First-principles data

compound; symmetry; method; elastic Debye temperature [K]
orthorhombic Au₃SbBi₂; Cmcm, orthorhombic; DFT (PBEsol); 146.5
K2YScTe8; P422; DFT (r2SCAN); 192.5
monoclinic Hf₆B₃N₂; C2/m, monoclinic; PET-OMat-S (machine-learned potential); 420.8
monoclinic Pd₅Zn; C2/m, monoclinic; DFT (r2SCAN); 281.8
MgGeN2; I-42d; DFT (PBEsol); 617.0
NaCd2InS4; I-42m; DFT (PBEsol); 207.0
orthorhombic SrPdGa₄; Cmcm, orthorhombic; PET-OMat-S (machine-learned potential); 244.9
tetragonal SrCaMg₆; P4/mmm, tetragonal; PET-OMat-S (machine-learned potential); 281.5
monoclinic Co₅PtAl₈; P2/m, monoclinic; PET-OMat-S (machine-learned potential); 506.5
HfTa2WC4; P2/m; MACE-MPA-0 (machine-learned potential); 554.9
tetragonal Sr₅Se₄Te; I4/m, tetragonal; DFT (PBEsol); 252.7
orthorhombic NbVO₄; Cmcm, orthorhombic; SevenNet-0 (machine-learned potential); 359.7
orthorhombic Cs₂LiSb; Cmcm, orthorhombic; PET-MAD-S 1.6 (machine-learned potential); 117.9
tetragonal MoNi₂Zn; P4/mmm, tetragonal; DFT (PBEsol); 464.1
orthorhombic In₃GaP₃Sb; Amm2, orthorhombic; hybrid DFT (HSE06); 296.6
trigonal RbKNaSb; P3̄m1, trigonal; DFT (PBEsol); 174.2
tetragonal TaCoCuAl; P4mm, tetragonal; DFT (PBEsol); 405.6
rhombohedral CaTlInPbBr₆; R3, rhombohedral; DFT (PBEsol); 105.1
monoclinic PtCo₂NiIrAl₅; Cm, monoclinic; MACE-MPA-0 (machine-learned potential); 396.2
orthorhombic KCd₂F₅; Immm, orthorhombic; DFT (PBEsol); 280.8
monoclinic Sc₃Te₂S₂; C2/m, monoclinic; DFT (PBEsol); 324.6
orthorhombic Mg₃Au₂In; Pmc2₁, orthorhombic; DFT (PBEsol); 190.9
orthorhombic Ga₂BN₂P; Imm2, orthorhombic; hybrid DFT (HSE06); 713.2
ScAl3Te6; R3; DFT (PBEsol); 217.2